Calculated properties

| Formula | Space group | System | measured | Theory | Remark | Result |
|---|---|---|---|---|---|---|
| trigonal K$_{2}$BaHgTe$_{2}$ | P$\bar{3}$m1, No. 164 | - | - | HSE06 | - | calculated VBM–CBM gap 1.81 eV |
| Mg7CdWO4(SO4)7 | Cm | - | - | r²SCAN0 | - | magnetic moment per atom 0.00 μ_B/atom |
| Gd2O3 | R-3m | - | Gd2O3 (Ia-3): density 7630 kg/m³ | r2SCAN | - | ρ$_{calc}$ 8.46 g/cc; decomposition energy ΔE$_{d}$ (compound minus competing phases) 92 meV atom⁻¹; cohesive energy per atom 6.94 eV atom⁻¹ |
| MgZn2Te3 | Cc | - | - | HSEsol | - | calculated VBM–CBM gap 2.51 eV |
| NaBa5As2O | I4/mcm | - | - | r²SCAN+rVV10 | the magnetic order is undecided | magnetic moment per atom 0.10 μ_B/atom |
| triclinic VSi$_{2}$O$_{6}$ | P$\bar{1}$, No. 2 | - | - | r²SCAN+U | the magnetic order is undecided | largest site-resolved magnetic moment 0.77 μB; magnetic polarization J 0.11 T; energy by which FM order is favored over the best competing order 0.0 meV per magnetic atom |
| rhombohedral Lu$_{15}$IrO$_{24}$ | R$\bar{3}$, No. 148 | - | - | r2SCAN | - | volume per atom 13.9 Å³/atom |
| tetragonal ScTiGa$_{4}$(1 1 4) | I$\bar{4}$m2, No. 119 | - | - | r2SCAN | - | surface energy γ 1.30 J/m2 |
| orthorhombic CrMn$_{7}$Si$_{2}$B$_{3}$(1 0 2) | Pmmn, No. 59 | - | - | r2SCAN | on (102), next to Mn, at a higher saddle than the lowest, with the bond at 1.20 Å | r2SCAN saddle-point energy for N$_{2}$ dissociation 0.31 eV |
| cubic Sn$_{2}$GeN$_{4}$ | Fd$\bar{3}$m, No. 227 | - | - | r²SCAN+rVV10 | - | shear elastic modulus 137 GPa; Young's modulus E 337 GPa |
| monoclinic Ti$_{12}$O$_{23}$(O$_{2}$) | Cm, No. 8 | gap: HSE06, wavelength: 589, thickness: 500 | - | r²SCAN with independent particles and HSE06's gap, at 589 nm | - | n at 589 nm (for ħω < direct E$_{g}$) 2.30; Δn at 589 nm (for hν < direct E$_{g}$) 0.080 |
| monoclinic NaTmZrSe$_{4}$ | P2/c, No. 13 | - | - | HSE06 | 4f levels left out | calculated direct band gap 1.75 eV |